Calculated properties

[r²SCAN-D4/SMD//B3LYP-D4] H3PO4-mediated Si–O bond hydrolysis in Si(OSiH3)2Cl–OSiH3 (SiO2 cluster model) in water, 3 additional explicit water molecules, 1 M etchant, associative mechanism (remark: this method missed its lab check): Gibbs energy of the reactant complex relative to the separated reactants (25 °C) = 30.6 kJ/mol, Gibbs energy of the first transition state relative to the separated reactants (Si-O forms, 25 °C) = 52.3 kJ/mol, Gibbs energy of the second transition state relative to the separated reactants (H transfer, 25 °C) = 70.3 kJ/mol, Gibbs energy of the second intermediate relative to the separated reactants (adduct, 25 °C) = 59.0 kJ/mol, Gibbs energy of the third intermediate relative to the separated reactants (adduct, 25 °C) = 52.9 kJ/mol, Gibbs energy of the product complex relative to the separated reactants (25 °C) = 42.1 kJ/mol
[PBE0-D3(BJ)/SMD//B3LYP-D4] aqueous-phase scission of the scandium–oxygen bond in Sc(OH)F(H2O)-OSc(OH)2(H2O) (a molecular model for Sc2O3) by H3PO4, plus 3 explicit H2O, etchant conc. 1 M, route beginning with attachment of the incoming group to the metal (remark: this method missed its lab check; includes the metal's uptake of water; the metal may hold too few waters; forms with a further bridge, which can be much lower, were left out): Gibbs energy of the reactant complex relative to the separated reactants (25 °C) = -91.8 kJ/mol, Gibbs energy of the first transition state relative to the separated reactants (Sc-O forms, 25 °C) = -84.3 kJ/mol, Gibbs energy of the first intermediate relative to the separated reactants (with the bond whole and a new group other than water on the metal, 25 °C) = -121.8 kJ/mol, Gibbs energy of the second intermediate relative to the separated reactants (with the bond whole and a new group other than water on the metal, 25 °C) = -98.3 kJ/mol, Gibbs energy of the product complex relative to the separated reactants (25 °C) = -101.8 kJ/mol
[r²SCAN-D4/SMD//B3LYP-D4] aqueous-phase reaction of OH⁻ with the hydrogen-terminated Si10 cage that cleaves the SiH-Si bond at a corner representing the (111) surface, with 3 extra water molecules treated explicitly, 1 mol L⁻¹ etchant, direct pathway involving no adduct (remark: this method missed its lab check): Gibbs energy of the reactant complex relative to the separated reactants (25 °C) = 28.6 kJ/mol, Gibbs energy of the first transition state relative to the separated reactants (Si-O forms, Si-Si breaks and H transfer, 25 °C) = 63.3 kJ/mol, Gibbs energy of the intermediate relative to the separated reactants (with the bond broken and a new group on the center, 25 °C) = 31.7 kJ/mol, Gibbs energy of the second transition state relative to the separated reactants (H transfer, 25 °C) = 44.6 kJ/mol, Gibbs energy of the product complex relative to the separated reactants (25 °C) = -42.5 kJ/mol
[DLPNO-CCSD(T)/CBS//B3LYP-D4 plus ωB97M-V/SMD solvation] Si–N bond cleavage by aqueous HF2⁻ in the silicon nitride cluster model Si(NHSiH3)2(NH2)-NH2, 3 additional explicit water molecules, 1 M etchant, associative mechanism (remark: this method missed its lab check): Gibbs energy of the reactant complex relative to the separated reactants (25 °C) = 28.4 kJ/mol, Gibbs energy of the first transition state relative to the separated reactants (Si-F forms, 25 °C) = 40.2 kJ/mol, Gibbs energy of the first intermediate relative to the separated reactants (adduct, 25 °C) = -20.2 kJ/mol, Gibbs energy of the second intermediate relative to the separated reactants (adduct, 25 °C) = -20.9 kJ/mol, Gibbs energy of the second transition state relative to the separated reactants (Si-N breaks, 25 °C) = -9.3 kJ/mol, Gibbs energy of the product complex relative to the separated reactants (25 °C) = -53.6 kJ/mol
[DLPNO-CCSD(T)/CBS//B3LYP-D4 plus ωB97M-V/SMD solvation] aqueous-phase scission of the silicon–nitrogen bond in Si(NH2)3-NHBH2 (a molecular model for SiBN) by HF, 3 additional explicit water molecules, 1 M etchant, associative mechanism (remark: this method missed its lab check): Gibbs energy of the reactant complex relative to the separated reactants (25 °C) = 9.6 kJ/mol, Gibbs energy of the first transition state relative to the separated reactants (Si-F forms, 25 °C) = 11.9 kJ/mol, Gibbs energy of the first intermediate relative to the separated reactants (adduct, 25 °C) = -45.9 kJ/mol, Gibbs energy of the second transition state relative to the separated reactants (Si-O forms and 2 H transfers, 25 °C) = 35.9 kJ/mol, Gibbs energy of the second intermediate relative to the separated reactants (adduct, 25 °C) = -56.8 kJ/mol, Gibbs energy of the third transition state relative to the separated reactants (Si-N breaks and 2 H transfers, 25 °C) = 42.5 kJ/mol
[LC-ωPBE-D3(BJ)/SMD//B3LYP-D4] aqueous-phase scission of the gallium–phosphorus bond in Ga(OH)2(H2O)-PH2 (a molecular model for GaP) by H3PO4, plus 3 explicit H2O, etchant conc. 1 M, route beginning with attachment of the incoming group to the metal (remark: this method missed its lab check; includes the metal's uptake of water; the metal may hold too few waters): Gibbs energy of the reactant complex relative to the separated reactants (25 °C) = -19.6 kJ/mol, Gibbs energy of the first transition state relative to the separated reactants (Ga-O forms, 25 °C) = 6.1 kJ/mol, Gibbs energy of the first intermediate relative to the separated reactants (with the bond whole and a new group other than water on the metal, 25 °C) = -40.1 kJ/mol, Gibbs energy of the second transition state relative to the separated reactants (2 H transfers, 25 °C) = 18.0 kJ/mol, Gibbs energy of the second intermediate relative to the separated reactants (with the bond whole and a new group other than water on the metal, 25 °C) = -24.9 kJ/mol, Gibbs energy of the product complex relative to the separated reactants (25 °C) = -41.1 kJ/mol
[LC-ωPBE-D3(BJ)/SMD//B3LYP-D4] Si-Si bond oxidation by peracetic acid in water (Si cluster model SiH2(OH)-SiH2SiH3), 3 additional explicit water molecules, 1 M etchant, stepwise oxidation (remark: this method missed its lab check): Gibbs energy of the reactant complex relative to the separated reactants (25 °C) = 17.7 kJ/mol, Gibbs energy of the first transition state relative to the separated reactants (Si-O forms and 3 H transfers, 25 °C) = 74.8 kJ/mol, Gibbs energy of the intermediate relative to the separated reactants (adduct, 25 °C) = 73.2 kJ/mol, Gibbs energy of the second transition state relative to the separated reactants (Si-O forms, Si-Si breaks and O-O breaks, 25 °C) = 103.4 kJ/mol, Gibbs energy of the product complex relative to the separated reactants (25 °C) = -502.7 kJ/mol
[r²SCAN-D4/SMD//B3LYP-D4] the aqueous cleavage of the B-N bond of B(OH)2-NHB(NH2)2 (a cluster model of boron nitride) by F⁻, 3 further explicit waters, etchant at 1 mol/L, associative path (remark: this method missed its lab check): Gibbs energy of the reactant complex relative to the separated reactants (25 °C) = 16.3 kJ/mol, Gibbs energy of the first transition state relative to the separated reactants (B-F forms, 25 °C) = 62.2 kJ/mol, Gibbs energy of the first intermediate relative to the separated reactants (adduct, 25 °C) = 46.0 kJ/mol, Gibbs energy of the second transition state relative to the separated reactants (H transfer, 25 °C) = 56.5 kJ/mol, Gibbs energy of the second intermediate relative to the separated reactants (adduct, 25 °C) = 50.3 kJ/mol, Gibbs energy of the third transition state relative to the separated reactants (H transfer, 25 °C) = 54.1 kJ/mol
[r²SCAN-D4/SMD//B3LYP-D4] aqueous-phase scission of the germanium–oxygen bond in GeCl(OH)2-OGeH3 (a molecular model for GeO2) by HF, 3 additional explicit water molecules, 1 M etchant, associative mechanism (remark: this method missed its lab check): Gibbs energy of the reactant complex relative to the separated reactants (25 °C) = 12.4 kJ/mol, Gibbs energy of the first transition state relative to the separated reactants (Ge-F forms and 2 H transfers, 25 °C) = 24.3 kJ/mol, Gibbs energy of the first intermediate relative to the separated reactants (adduct, 25 °C) = 3.2 kJ/mol, Gibbs energy of the second transition state relative to the separated reactants (H transfer, 25 °C) = 5.3 kJ/mol, Gibbs energy of the second intermediate relative to the separated reactants (adduct, 25 °C) = 8.4 kJ/mol, Gibbs energy of the third transition state relative to the separated reactants (Ge-O breaks, 25 °C) = 30.5 kJ/mol
[r²SCAN-D4/SMD//B3LYP-D4] breaking of the Si-O bond in a cluster model of SiO2, Si(OH)F2-OSiH3, on reaction with OH⁻ in the aqueous phase, 3 additional explicit water molecules, 1 M etchant, associative mechanism (remark: this method missed its lab check): Gibbs energy of the reactant complex relative to the separated reactants (25 °C) = -39.1 kJ/mol, Gibbs energy of the first transition state relative to the separated reactants (Si-O forms and 2 H transfers, 25 °C) = 11.7 kJ/mol, Gibbs energy of the intermediate relative to the separated reactants (adduct, 25 °C) = -54.6 kJ/mol, Gibbs energy of the second transition state relative to the separated reactants (Si-O breaks, 25 °C) = -3.9 kJ/mol, Gibbs energy of the product complex relative to the separated reactants (25 °C) = -47.5 kJ/mol